Compound  Space group  Theory  Volume [Å³ per atom]
Dy2CdO2(BH4)2Br2  P-3  r2SCAN+rVV10  12.4
Zr4Cu2Si5S3  #99  r2SCAN+rVV10  16.1